DFT results

We ran rev-vdW-DF2 on trigonal AlGaNAs in No. 156 (uniaxial strain ε = +4.5% along [1$\bar{1}$00]) and found that its electronic density of states near the Fermi level (within about 0.2 eV) is 0.120 states/eV per atom and its tension-positive uniaxial stress is 2.713 GPa.
When fluorite-type cobalt disilicide in No. 225 (-0.75% (111) biaxial strain) is calculated with PBE, the electronic density of states near the Fermi level (within about 0.2 eV) is 0.348 states/eV per atom, the mean magnitude of the group velocity on the Fermi surface is 7.377 10⁵ m/s, the total energy per atom referenced to zero strain is 1.520 meV atom⁻¹ and the average of the two in-plane principal stresses (tension taken as positive) is -2.451 GPa.
We ran r2SCAN on HfTa2 in Fd-3m and found that its electronic density of states near the Fermi level (within about 0.2 eV) is 2.209 states/eV per atom.
We ran r2SCAN on trigonal SnGe$_{5}$C$_{2}$ in No. 156 and found that its electronic density of states near the Fermi level (within about 0.2 eV) is 0.338 states/eV per atom.
We ran r2SCAN on orthorhombic W$_{5}$Ti$_{2}$ in No. 69 (uniaxial strain ε = +1% along [100]) and found that its electronic density of states near the Fermi level (within about 0.2 eV) is 0.790 states/eV per atom.
When tetragonal GaSbP$_{2}$ in No. 115 is calculated with PBEsol+D3(BJ), the electronic density of states near the Fermi level (within about 0.2 eV) is 0.521 states/eV per atom and the mean magnitude of the group velocity on the Fermi surface is 5.652 10⁵ m/s.
When EuPd2Ge2 in P4/nmm (+1.5% biaxial strain in the (110) plane) is calculated with revPBE (remark: doubtful), the electronic density of states near the Fermi level (within about 0.2 eV) is 0.534 states/eV per atom and the spin polarisation near the Fermi level is 2.01 %.
We ran LDA on WMoP2I2 in P-6m2 and found that its electronic density of states near the Fermi level (within about 0.2 eV) is 0.566 states/eV per atom.
When L21 InAu$_{2}$Y is calculated with LDA, the electronic density of states near the Fermi level (within about 0.2 eV) is 0.429 states/eV per atom and the mean magnitude of the group velocity on the Fermi surface is 8.310 10⁵ m/s.
We ran LDA on hexagonal SnGe$_{3}$ in No. 186 and found that its electronic density of states near the Fermi level (within about 0.2 eV) is 0.063 states/eV per atom.
When hexagonal SnY$_{2}$CuS$_{6}$ in No. 187 is calculated with PW91, the electronic density of states near the Fermi level (within about 0.2 eV) is 0.373 states/eV per atom.
We ran PBE on trigonal SnPbAu$_{2}$O$_{4}$ in No. 164 and found that its electronic density of states near the Fermi level (within about 0.2 eV) is 0.365 states/eV per atom.
When Mo2Pt3Pd in Pmm2 (+2% biaxial strain in the (001) plane) is calculated with vdW-DF2, the electronic density of states near the Fermi level (within about 0.2 eV) is 0.797 states/eV per atom, the total energy per atom referenced to zero strain is 15.77 meV atom⁻¹ and the average of the two in-plane principal stresses (tension taken as positive) is 7.042 GPa.
When cubic CdHgCo$_{2}$ in No. 225 is calculated with PBE (remark: not the ground state), the electronic density of states near the Fermi level (within about 0.2 eV) is 1.888 states/eV per atom, the mean magnitude of the group velocity on the Fermi surface is 1.614 10⁵ m/s and the maximum spin magnetic moment on a single atom is 1.160 Bohr magnetons.
When orthorhombic CoBaOSe in No. 63 (+2.4% (001) biaxial strain) is calculated with PBE, the electronic density of states near the Fermi level (within about 0.2 eV) is 0.506 states/eV per atom, the spin polarisation near the Fermi level is -84.60 % and the maximum spin magnetic moment on a single atom is 2.175 Bohr magnetons.
We ran PBE+D3(BJ) on trigonal SnVS$_{4}$ in No. 164 (remark: doubtful) and found that its electronic density of states near the Fermi level (within about 0.2 eV) is 0.297 states/eV per atom and its spin polarisation near the Fermi level is 90.92 %.
When tetragonal AlCuPt$_{2}$ in No. 123 is calculated with PBEsol, the electronic density of states near the Fermi level (within about 0.2 eV) is 0.187 states/eV per atom and the mean magnitude of the group velocity on the Fermi surface is 6.036 10⁵ m/s.
We ran PBEsol on orthorhombic Sn$_{7}$Si$_{3}$ in No. 44 (-1% (001) biaxial strain) and found that its electronic density of states near the Fermi level (within about 0.2 eV) is 0.501 states/eV per atom, its total energy per atom referenced to zero strain is 0.670 meV atom⁻¹ and its average of the two in-plane principal stresses (tension taken as positive) is -0.605 GPa.
We ran r2SCAN on cubic Al$_{2}$NiW in No. 225 (at the lattice parameters of NbNiAl$_{2}$) and found that its electronic density of states near the Fermi level (within about 0.2 eV) is 0.803 states/eV per atom, its mean magnitude of the group velocity on the Fermi surface is 3.833 10⁵ m/s and its maximum spin magnetic moment on a single atom is 0.000 Bohr magnetons.
When In2Ga2NAs3 in R3m is calculated with r2SCAN, the electronic density of states near the Fermi level (within about 0.2 eV) is 0.076 states/eV per atom.
We ran PBE on InAlP2 in R-3m and found that its electronic density of states near the Fermi level (within about 0.2 eV) is 0.493 states/eV per atom and its mean magnitude of the group velocity on the Fermi surface is 5.619 10⁵ m/s.
We ran GFN1-xTB (tight binding) on trigonal GaB$_{3}$N$_{2}$As$_{2}$ in No. 156 and found that its electronic density of states near the Fermi level (within about 0.2 eV) is 0.216 states/eV per atom.
We ran PBE on tetragonal V$_{2}$O$_{5}$ (vanadium pentoxide) in No. 139 and found that its electronic density of states near the Fermi level (within about 0.2 eV) is 0.302 states/eV per atom.
We ran PW91 on monoclinic PtZrAs$_{2}$Cl$_{2}$ in No. 10 (remark: doubtful) and found that its electronic density of states near the Fermi level (within about 0.2 eV) is 0.344 states/eV per atom.